First-principles data

[rev-vdW-DF2//r2SCAN+rVV10] bare Ru(0001), reaction Ru(tmm)(CO)3 → C7H5O3Ru* + H* (by C-H scission; Ru(tmm)(CO)3 = tricarbonyl(trimethylenemethane)ruthenium) at a full inhibitor layer of thiophene (bound by thiophene → C4H4S*; 2.5 per nm²), less one molecule per cell,, 1.57 nm² cell (remark: not checked against measurements): reaction energy with the products still adsorbed, referenced to the separated reactants = -1.75 eV
[RPBE//rev-vdW-DF2] surface reaction [Mo(CH3C(O)CC(CH3)O)(acac)]_ad → [Mo(acac)]_ad + [CH3C(O)CC(CH3)O]_ad on the (110) facet of Mo, acac: acetylacetonate (remark: this method puts whole depositions too far uphill): ΔE_rxn (species adsorbed separately) = -0.14 eV
[optB88-vdW//rev-vdW-DF2] CH3CO* decomposition into CH3C* and O* on rhodium (111) precovered with 6.0 CH3C nm⁻², slab area 1.01 × 10⁻¹⁴ cm² per cell (remark: not checked against measurements): ΔE_rxn (species adsorbed separately) = 0.10 eV
[r2SCAN+rVV10] a-SiO2 with an OH site density of 4.1 sites/nm², reaction [C4H9O3P]H* + HfCl4 → [C4H9O3P]HfCl3* + HCl at a full inhibitor layer of butylphosphonic acid (bound by BuPO3H2 + OH* → PC4H10O3* + H2O; 3.4 per nm²), 1.45 nm² of surface per supercell (remark: not checked against measurements; a chelated product may be lower; one patch of a glass that a learned potential made; the separated products may be too high; the slab has a lower form): reaction energy from the separated reactants to the separated products = -0.82 eV
[optB88-vdW//rev-vdW-DF2] loss of one O atom from adsorbed CH3C(CH3)(O)NC(CH3)N to the Cu(111) surface, leaving CH3C(CH3)NC(CH3)N* and O* (remark: not checked against measurements): ΔE_rxn (species adsorbed separately) = 0.23 eV
[rev-vdW-DF2//r2SCAN+rVV10] amorphous Al2O3 with 7.2 OH per nm², reaction O-H* + Ru(EtCp)2 → O-Ru(EtCp)* + EtCpH (Ru(EtCp)2 = bis(ethylcyclopentadienyl)ruthenium), 1.11 nm² cell (remark: not checked against measurements; one patch of a glass that a learned potential made; the slab has a lower form): reaction energy with the products still adsorbed, referenced to the separated reactants = 0.42 eV, reaction energy from the separated reactants to the separated products = 1.57 eV, reaction energy for desorption of the gaseous product = 1.15 eV
[rev-vdW-DF2] fragmentation of adsorbed SiF2CH3 into CH3 and SiF2 adspecies on Si-terminated t-MoSi2(112) (remark: not checked against measurements): ΔE_rxn (species adsorbed separately) = -0.07 eV
[r2SCAN+rVV10//rev-vdW-DF2] Ti(HI)(NH)I2* → Ti(NH)I2* + HI* on N/Ti-terminated TiN(100) (remark: this method puts whole depositions too far uphill): ΔE_rxn (species adsorbed separately) = 0.07 eV
[rev-vdW-DF2] loss of one H atom from adsorbed IrH(PF3)4 to the Ir(111) surface, leaving Ir(PF3)4* and H* (remark: this method puts whole depositions too far uphill): ΔE_rxn (species adsorbed separately) = -1.10 eV
[RPBE//r2SCAN+rVV10] clean (001) facet of m-HfO2, etch step *HfCl2 + HCl(g) → *HfCl2-Cl + H (on 1 O) (HCl splitting its H-Cl bond; once the site has reacted with 2 HCl), periodic surface cell, 1.06 nm² in area (remark: not checked against measurements; the surface is metastable, as it has a lower form): reaction energy from the separated reactants to the product = -0.27 eV
[rev-vdW-DF2] H transfer from adsorbed HCN to the Si/Ti-terminated C54-TiSi2(131) surface (unit cell with a < b < c) to give CN* and H* (remark: not checked against measurements; the surface itself rearranges): ΔE_rxn (species adsorbed separately) = 0.13 eV
[rev-vdW-DF2] bond scission in C2H2* forming CHC* + H* on Al-terminated θ-CuAl2(001) after preadsorption of 13.7 O atoms nm⁻², slab area 1.46 × 10⁻¹⁴ cm² per cell (remark: not checked against measurements; the surface itself rearranges; the layer rearranges into a lower form than its reference; an adsorbed state may be short-lived; the layer has a lower arrangement that the search missed; may include a further rebuilding of the surface): ΔE_rxn (species adsorbed separately) = -0.07 eV